Simulation summary

a shorted capacitor of polar (Pca21) HfO2 (001) between Ti-ended TiN(111) electrodes, 8 cation planes thick, rock-salt TiN strained to fit the film, abrupt single-domain model, polarization counted from cubic fluorite, with 1/2 O removed and 1/2 N added for each outermost cation at its top interface, polarized toward the top interface, planes counted from the interface that the polarization points away from | r2SCAN+rVV10 (remark: not checked against measurements) | layer-resolved out-of-plane cation–anion polar shift (cation layer 2): 0.24 Å | layer-resolved out-of-plane cation–anion polar shift (cation layer 3): 0.25 Å | layer-resolved out-of-plane cation–anion polar shift (cation layer 4): 0.26 Å | layer-resolved out-of-plane cation–anion polar shift (cation layer 5): 0.26 Å | layer-resolved out-of-plane cation–anion polar shift (cation layer 6): 0.25 Å | layer-resolved out-of-plane cation–anion polar shift (cation layer 7): 0.23 Å
shorted metal-ferroelectric-metal structure of Pca2_1 Hf₀.₅Zr₀.₅O₂(001) with Mo(110) as top and bottom electrodes, 8 cation planes thick, ordered alloy, bcc Mo strained to fit the film, abrupt single-domain model, polarization counted from cubic fluorite, with Sc in place of all the outermost cations and 1/2 O removed for each outermost cation at its top interface, polarized toward the top interface, planes counted from the interface that the polarization points away from | r2SCAN+rVV10 (remark: not checked against measurements; the film became distorted at an interface) | layer-resolved out-of-plane cation–anion polar shift (cation layer 2): 0.24 Å | layer-resolved out-of-plane cation–anion polar shift (cation layer 3): 0.25 Å | layer-resolved out-of-plane cation–anion polar shift (cation layer 4): 0.26 Å | layer-resolved out-of-plane cation–anion polar shift (cation layer 5): 0.26 Å | layer-resolved out-of-plane cation–anion polar shift (cation layer 6): 0.25 Å | layer-resolved out-of-plane cation–anion polar shift (cation layer 7): 0.24 Å
a shorted capacitor of wurtzite Ga0.67Sc0.33N (0001) between Zr(0001) electrodes, 8 cation planes thick, ordered alloy with zigzag chains of the rarer cation, hcp Zr strained to fit the film, single domain, planes counted from the interface that the polarization points away from | r2SCAN+rVV10 (remark: not checked against measurements; an interface reacted) | layer-resolved out-of-plane cation–anion polar shift (cation layer 2): 0.59 Å | layer-resolved out-of-plane cation–anion polar shift (cation layer 3): 0.58 Å | layer-resolved out-of-plane cation–anion polar shift (cation layer 4): 0.59 Å | layer-resolved out-of-plane cation–anion polar shift (cation layer 5): 0.60 Å | layer-resolved out-of-plane cation–anion polar shift (cation layer 6): 0.62 Å | layer-resolved out-of-plane cation–anion polar shift (cation layer 7): 0.65 Å
shorted metal-ferroelectric-metal structure of Pca2_1 ZrO₂(001) with Mo(110) as top and bottom electrodes, 8 cation planes thick, bcc Mo strained to fit the film, abrupt single-domain model, polarization counted from cubic fluorite, with 1/2 O added for each outermost cation at its top interface, polarized toward the top interface, planes counted from the interface that the polarization points away from | r2SCAN+rVV10 (remark: not checked against measurements) | layer-resolved out-of-plane cation–anion polar shift (cation layer 2): 0.27 Å | layer-resolved out-of-plane cation–anion polar shift (cation layer 3): 0.28 Å | layer-resolved out-of-plane cation–anion polar shift (cation layer 4): 0.29 Å | layer-resolved out-of-plane cation–anion polar shift (cation layer 5): 0.29 Å | layer-resolved out-of-plane cation–anion polar shift (cation layer 6): 0.29 Å | layer-resolved out-of-plane cation–anion polar shift (cation layer 7): 0.29 Å
MFM capacitor at V = 0 (film: Pca21 Hf₀.₅Zr₀.₅O₂ (001), both electrodes: TaN (111) with Ta termination), 8 cation planes thick, ordered alloy, rock-salt TaN strained to fit the film, abrupt single-domain model, polarization counted from cubic fluorite, with 1/2 N added for each outermost cation at its top interface, polarized away from the top interface, planes counted from the interface that the polarization points away from | r2SCAN+rVV10 (remark: not checked against measurements; an electrode reconstructed) | layer-resolved out-of-plane cation–anion polar shift (cation layer 2): 0.30 Å | layer-resolved out-of-plane cation–anion polar shift (cation layer 3): 0.32 Å | layer-resolved out-of-plane cation–anion polar shift (cation layer 4): 0.32 Å | layer-resolved out-of-plane cation–anion polar shift (cation layer 5): 0.32 Å | layer-resolved out-of-plane cation–anion polar shift (cation layer 6): 0.33 Å | layer-resolved out-of-plane cation–anion polar shift (cation layer 7): 0.32 Å